DFT results

- amorphous InGaZnO4 of low density (5.24 g/cm³), O atom (bonded to 2 In and 2 Zn at 1.99 to 2.26 Å), defect-free, quenched sample 1: r²SCAN with semicore states (remark: such values missed their lab check; a learned potential made the glass) ¹⁷O NMR quadrupolar coupling parameter C_Q -1.62 MHz